Compound; Case; Theory; Remark; ¹⁷O quadrupolar coupling constant C_Q [MHz]; Asymmetry parameter η of the electric field gradient tensor
amorphous InGaZnO4; "O atom (bonded to 3 In; 3.10 Å from the defect) at an O vacancy holding one H (charge -1; as H on metal; the missing O was bonded to 3 In and 1 Zn; nearest metals In at 2.1 Å, Zn at 2.3 Å, In at 2.5 Å, In at 2.8 Å and Ga at 3.0 Å)"; r2SCAN meta-GGA; "such values missed their lab check; a learned potential made the glass; it may ionize in a larger cell; metals trap two of the electrons, and in HSE06 such forms are almost never as stable as charge +1; includes a lasting rearrangement of the glass"; 6.19; 0.14